{"formula": "polar orthorhombic HfO2 (space group Pca2₁)", "case": "clamped to the polar phase's (111) plane at -1% biaxial strain, in its own lowest orientation", "xc": "DFT (LDA)", "remark": "not checked against measurements", "energy relative to the polar Pca21 film [meV per formula unit]": 0.0}